Computed values

crystal	space group	case	functional	result
Ca2AlSbO6	P21/c, no. 14	-	r2SCAN	E_f -2.80 eV atom⁻¹
LiLaAlSbO6	P312, no. 149	temperature: 300, grain: 20	Boltzmann equation in r2SCAN	r2SCAN BTE lattice thermal conductivity at 300 K, averaged over x, y and z 4.07 W/m·K; minimum over directions of the lattice thermal conductivity κ_l at 300 K from r2SCAN Boltzmann transport 3.88 W/m·K; max/min LTC anisotropy at 300 K (DFT-r2SCAN + BTE) 1.15; mean relative phonon linewidth at 300 K (BTE, r2SCAN) 2.63 %; relative coherence contribution to the lattice thermal conductivity at 300 K (BTE, r2SCAN) 9.41 %; average lattice thermal conductivity at 300 K for a grain size of 20 nm (r2SCAN) 2.4 W/m·K
CdAl4P4S	I-4, no. 82	-	DD-r2SCANH with spin-orbit coupling	DD-r2SCANH minimum direct gap minus fundamental gap 0.17 eV
AgCuHgZnI6	C2	-	r2SCAN+rVV10	bulk elastic modulus 19 GPa